Calculated properties

| Compound | Symmetry | System | Functional | Theoretical band gap [eV] |
|---|---|---|---|---|
| La2MnCoSiGe | Pmm2, #25 | 1 + 1 superlattice | PBE | 0.00 |
| ordered CdSe0.5Te0.5 | P-4m2, #115 | - | B3LYP | 1.64 |